Computed values

PdRb₂Te₂ (Immm) was studied in DFT-PBEsol, where its frequency of the highest optical mode at Γ in the computed cell equals 201.8 cm⁻¹.

Within DFT-PBEsol, orthorhombic GeTe is found to have a frequency of the highest optical mode at Γ in the computed cell of 177.9 cm⁻¹.

La₂Se₂S (R-3m) was studied in r2SCAN+D3(BJ), where its frequency of the highest optical mode at Γ in the computed cell equals 227.9 cm⁻¹.

Within PET-MAD-S 1.6 (machine-learned potential), ordered Ge₀.₂₅Si₀.₇₅ (P2/m) is found to have a frequency of the highest optical mode at Γ in the computed cell of 494.5 cm⁻¹.

Within PET-OMAD-S (machine-learned potential), InCu₂Sc₃ (P4/mmm) is found to have a frequency of the highest optical mode at Γ in the computed cell of 235.4 cm⁻¹.

Within DFT (r2SCAN), Ca₂SrSiCl₂ (Immm) is found to have a frequency of the highest optical mode at Γ in the computed cell of 308.1 cm⁻¹.

K4Pd2Te3Se (Cm) was studied in DFT (r2SCAN), where its frequency of the highest optical mode at Γ in the computed cell equals 202.6 cm⁻¹ and its ΔE_mix vs. Immm K₂PdSe₂ and Immm K₂PdTe₂ equals 9.726 meV atom⁻¹.

Within HSE06+D3, Ir₄SO₃Cl₄ (P3m1) is found to have a frequency of the highest optical mode at Γ in the computed cell of 548.1 cm⁻¹.

Within MACE-MPA-0+D3(BJ) (machine-learned potential), LiZnP (Cmc21) is found to have a frequency of the highest optical mode at Γ in the computed cell of 361.9 cm⁻¹.

Within DFT (r2SCAN), LaGaOSeS (P21/m) is found to have a frequency of the highest optical mode at Γ in the computed cell of 679.7 cm⁻¹ and a ΔE_mix vs. Pbcm LaGaOS₂ and Pbcm LaGaOSe₂ of 7.387 meV atom⁻¹.

Within DFT-PBEsol, A15 Mo3Pt (Pm-3n) is found to have a frequency of the highest optical mode at Γ in the computed cell of 259.6 cm⁻¹, a polycrystalline Poisson's ratio ν (Hill average) of 0.354, an aggregate compressional wave velocity V_P of 5.617 km/s, a transverse elastic wave velocity in the polycrystal of 2.667 km/s and a Debye temperature from elastic wave velocities of 360.8 K.

V₅NbHf₂S₁₂ (P1) was studied in DFT (r2SCAN), where its frequency of the highest optical mode at Γ in the computed cell equals 427.6 cm⁻¹ and its ΔE_mix vs. R-3 HfNb₃S₆ and R-3 HfV₃S₆ equals 3.512 meV atom⁻¹.

Within DFT (r2SCAN), NaTlSSe (I212121) is found to have a frequency of the highest optical mode at Γ in the computed cell of 272.6 cm⁻¹.

TiZrHfSSe₅ (P1) was studied in rVV10, where its frequency of the highest optical mode at Γ in the computed cell equals 289.0 cm⁻¹ and its ΔE_mix vs. Cm Hf₂ZrSSe₅ and Cm ZrTi₂SSe₅ equals 6.046 meV atom⁻¹.

In2Ga2AsP3 (C2) was studied in DFT-PBEsol, where its frequency of the highest optical mode at Γ in the computed cell equals 359.9 cm⁻¹ and its ΔE_mix vs. I-42d InGaP₂ and I-42d InGaAs₂ equals 3.276 meV atom⁻¹.

Within hybrid DFT (HSE06), ordered Ba₀.₅Sr₀.₅W₀.₅Mo₀.₅O₄ (I-4) is found to have a frequency of the highest optical mode at Γ in the computed cell of 962.3 cm⁻¹ and a ΔE_mix vs. I-4 Ba₂WMoO₈ and I-4 Sr₂WMoO₈ of 9.711 meV atom⁻¹.

BaGaAlSe4 (P4/nbm) was studied in DFT (r2SCAN), where its frequency of the highest optical mode at Γ in the computed cell equals 396.9 cm⁻¹.

FeYC (P4/nmm) was studied in PET-OMat-S (machine-learned potential), where its frequency of the highest optical mode at Γ in the computed cell equals 571.2 cm⁻¹.

Hg4SeS2Te (Pm) was studied in BEEF-vdW, where its frequency of the highest optical mode at Γ in the computed cell equals 218.4 cm⁻¹ and its ΔE_mix vs. Amm2 Hg₄S₃Te and Amm2 Hg₄Se₃Te equals 4.014 meV atom⁻¹.

Within r2SCAN+D3(BJ), TlHS (P-1) is found to have a frequency of the highest optical mode at Γ in the computed cell of 4352 cm⁻¹.

AlGaS2Se (Cm) was studied in DFT (r2SCAN), where its frequency of the highest optical mode at Γ in the computed cell equals 435.6 cm⁻¹.

Within PET-MAD-S 1.6 (machine-learned potential), RbCs₂Br₃F₆ (C2/m) is found to have a frequency of the highest optical mode at Γ in the computed cell of 476.9 cm⁻¹ and a ΔE_mix vs. R-3m RbBrF₂ and R-3m CsBrF₂ of 0.618 meV atom⁻¹.

NbPbNO₂ (I4cm) was studied in SevenNet-0 (machine-learned potential), where its frequency of the highest optical mode at Γ in the computed cell equals 856.7 cm⁻¹.

Sn₃TiO₈ (C222) was studied in DFT-PBEsol, where its frequency of the highest optical mode at Γ in the computed cell equals 758.4 cm⁻¹ and its ΔE_mix vs. I41/amd TiO₂ and I41/amd SnO₂ equals 17.19 meV atom⁻¹.

Na₂K₂SiCN₄ (Cm) was studied in PET-OMat-S (machine-learned potential), where its frequency of the highest optical mode at Γ in the computed cell equals 1947 cm⁻¹.

Within DFT (r2SCAN), TiRbKF₄Cl₂ (Cm) is found to have a frequency of the highest optical mode at Γ in the computed cell of 598.6 cm⁻¹ and a ΔE_mix vs. C2/m Rb₂TiF₄Cl₂ and C2/m K₂TiF₄Cl₂ of 3.082 meV atom⁻¹.

Within DFT (r2SCAN), ZnCu₂GeTe₃Se (P1) is found to have a frequency of the highest optical mode at Γ in the computed cell of 226.3 cm⁻¹ and a ΔE_mix vs. I-4 Cu₂ZnGeTe₄ and I-4 Cu₂ZnGeSe₄ of 11.06 meV atom⁻¹.

AlAgSeS (I2₁2₁2₁) was studied in DFT-PBEsol, where its frequency of the highest optical mode at Γ in the computed cell equals 419.7 cm⁻¹ and its ΔE_mix vs. I-42d AgAlSe₂ and I-42d AgAlS₂ equals 4.929 meV atom⁻¹.

Within DFT-PBEsol, SnCaSe₂ (P4/mmm) is found to have a frequency of the highest optical mode at Γ in the computed cell of 185.3 cm⁻¹.

Within DFT (r2SCAN), Cu₃In₂YO₆ (C2/m) is found to have a frequency of the highest optical mode at Γ in the computed cell of 671.0 cm⁻¹ and a ΔE_mix vs. R-3m YCuO₂ and R-3m InCuO₂ of 21.36 meV atom⁻¹.

Within HSE06+D3, ZnCd3At8 (P-3m1) is found to have a frequency of the highest optical mode at Γ in the computed cell of 127.5 cm⁻¹ and a ΔE_mix vs. P-3m1 CdAt₂ and P-3m1 ZnAt₂ of 4.804 meV atom⁻¹.

Within r2SCAN+D3(BJ), GaCaSrSbO₆ (I-4) is found to have a frequency of the highest optical mode at Γ in the computed cell of 794.6 cm⁻¹.